r2SCAN molecular dynamics run on silicon (111) terminated atop every surface silicon atom by hydrogen, with 7.8 hydrogen per nm² exchanged for fluorine, one impact of a neutral 50 eV Ar atom, incident along the surface normal, aim point 0.1 Å from the topmost Si, trajectory 0.10 Å from F (1.6 Å above the top) and 0.10 Å from a top Si, T = 0 K, at peak force on the projectile (remark: one trajectory, not a mean) finished: force on the incident particle = 51.4 eV/Å, distance r from the incident particle to the nearest F atom = 1.27 Å, projectile kinetic energy E_k = 15.98 eV
r2SCAN molecular dynamics run on W(110) loaded with 14.2 F per nm², starting from the bare surface, one impact of a neutral 15 eV Ar atom, incident normally, aim point 0.1 Å from the uppermost atom, F, path passing F 1.6 Å above the top at 0.08 Å and W at the top at 1.37 Å, slab at 0 K, at the instant the projectile feels the largest force (remark: one trajectory, not a mean) finished: force on the incident particle = 19.9 eV/Å, distance r from the incident particle to the nearest F atom = 1.67 Å, projectile depth below the topmost host atom (negative if above) = -2.99 Å, projectile kinetic energy E_k = 5.64 eV
r2SCAN molecular dynamics run on (2×1)-reconstructed Si₀.₅Ge₀.₅(100) surface with every dimer atom capped by a single Cl, one impact of a neutral 50 eV Ar atom, incident normally, aim point 0.1 Å from the uppermost atom, Cl, path passing Cl 2.0 Å above the top at 0.10 Å and Ge at the top at 0.75 Å, slab at 0 K, at the instant the projectile feels the largest force (remark: one trajectory, not a mean) finished: force on the incident particle = 81.0 eV/Å, distance r from the incident particle to the nearest Cl atom = 1.33 Å, projectile kinetic energy E_k = 12.84 eV
r2SCAN molecular dynamics run on α-cristobalite SiO2(101) with 4.9 F per nm², one impact of a neutral 25 eV Ar atom, incident along the normal, on a line that passes 0.67 Å from F 0.9 Å above the top and 1.21 Å from Si 0.6 Å below the top, slab at 0 K, at the moment of the greatest force on the projectile (remark: one trajectory, not a mean) finished: force on the incident particle = 28.1 eV/Å, distance r from the incident particle to the nearest F atom = 1.59 Å, projectile depth below the topmost host atom (negative if above) = -2.08 Å, projectile kinetic energy E_k = 12.84 eV